DFT results

Q: What does HSEsol give for Na2CdSiS4 in #121?
A: The direction-averaged hole mass mh (harmonic mean) is 0.990 m0.

Task: estimate the DFT (PBEsol) result for Mg4ZnCd3Te8 in #5.
Answer: direction-averaged hole mass mh (harmonic mean) 0.289 m0 and energy of mixing ΔE_mix (reference states: MgZnTe2 and MgCdTe2, both in space group I-42d) 2.622 meV atom⁻¹

Task: estimate the PBEsol+D3(BJ) result for Cs2RbI3Br6 in #12 (remark: doubtful).
Answer: direction-averaged hole mass mh (harmonic mean) 1.365 m0

Task: estimate the LAK result for Mg3HfTi2N6 in #12.
Answer: direction-averaged hole mass mh (harmonic mean) 0.459 m0

Q: What does r2SCAN+rVV10 give for an isolated sheet of MgPSe3 in #148 (2 ML)?
A: The direction-averaged hole mass mh (harmonic mean) is 0.553 m0.

Q: What does DFT (PBEsol) give for Cs3InBr4 in #139?
A: The direction-averaged hole mass mh (harmonic mean) is 0.605 m0, the arithmetic mean of the Voigt and Reuss shear moduli is 5.71 GPa, the Hill-averaged Young's modulus is 15.09 GPa, the second-order elastic constant C11 is 32.95 GPa, the second-order elastic constant C12 is 4.36 GPa and the second-order elastic constant C13 is 5.03 GPa.

Q: What does TASK give for K2Sc2TeSeS2 in #8?
A: The direction-averaged hole mass mh (harmonic mean) is 0.448 m0.

Task: estimate the MS-PBEl result for BaIn2Te4 in #125.
Answer: direction-averaged hole mass mh (harmonic mean) 0.316 m0

Q: What does r2SCAN+D3(BJ)-ATM give for Sn2O3 in C2/m?
A: The direction-averaged hole mass mh (harmonic mean) is 1.027 m0.

Task: estimate the DFT (PBEsol) result for LiAgSO4 in #82 (remark: doubtful).
Answer: direction-averaged hole mass mh (harmonic mean) 8.237 m0

Q: What does DFT (PBEsol) give for SnCd2HgS4 in #82?
A: The direction-averaged hole mass mh (harmonic mean) is 0.854 m0.

Task: estimate the r2SCAN+D3(BJ) result for ScAlCl6 in #146 (remark: doubtful).
Answer: direction-averaged hole mass mh (harmonic mean) 2.145 m0

Task: estimate the TASK result for LaH2Cl in R-3m.
Answer: direction-averaged hole mass mh (harmonic mean) 0.537 m0

Q: What does DFT (PBEsol) give for La2YIn3SeS5 in Cm?
A: The direction-averaged hole mass mh (harmonic mean) is 0.322 m0 and the energy of mixing ΔE_mix (reference states: La2YIn3S6 and La2YIn3Se6, both in space group C2/m) is -1.499 meV atom⁻¹.

Q: What does r2SCAN+D3(BJ) give for an isolated sheet of Hf2S3Se in #6 (thickness 1 layer)?
A: The direction-averaged hole mass mh (harmonic mean) is 0.247 m0.

Q: What does DFT (PBEsol) give for Zr3TiNi4Ge4 in P-43m?
A: The direction-averaged hole mass mh (harmonic mean) is 0.658 m0, the arithmetic mean of the Voigt and Reuss shear moduli is 86.91 GPa, the Hill-averaged Young's modulus is 219.3 GPa, the frequency of the highest optical mode at Γ in the computed cell is 271.8 cm-1, the energy of mixing ΔE_mix (reference states: TiNiGe and ZrNiGe, both in space group F-43m) is 13.38 meV atom⁻¹ and the Voigt-Reuss-Hill Poisson ratio ν_VRH is 0.262.

Q: What does DFT (PBEsol) give for CdTiTeO6 in #149 (remark: doubtful)?
A: The direction-averaged hole mass mh (harmonic mean) is 1.946 m0.

Task: estimate the DFT (PBEsol) result for Cs2CdF4 in #139 (remark: doubtful).
Answer: direction-averaged hole mass mh (harmonic mean) 1.050 m0

Q: What does GLLB-SC give for SrMg5Se5S in #8?
A: The direction-averaged hole mass mh (harmonic mean) is 0.533 m0.

Q: What does DFT (PBEsol) give for ScBi2Se3SCl in #8?
A: The direction-averaged hole mass mh (harmonic mean) is 0.543 m0 and the energy of mixing ΔE_mix (reference states: ScBi2S4Cl and ScBi2Se4Cl, both in space group C2/m) is -0.874 meV atom⁻¹.

Q: What does HLE17 give for Na2Ta2SeS3 in P3m1 (remark: doubtful)?
A: The direction-averaged hole mass mh (harmonic mean) is 0.592 m0.

Q: What does TASK give for nickel dioxide in #166?
A: The direction-averaged hole mass mh (harmonic mean) is 3.691 m0.

Task: estimate the DFT (PBEsol) result for CuAgHgSiS4 in #7.
Answer: direction-averaged hole mass mh (harmonic mean) 0.393 m0 and energy of mixing ΔE_mix (reference states: Cu2HgSiS4 and Ag2HgSiS4, both in space group Pmn21) 1.883 meV atom⁻¹

Task: estimate the HISS result for PbBiO2F in P21/m (remark: doubtful).
Answer: direction-averaged hole mass mh (harmonic mean) 1.699 m0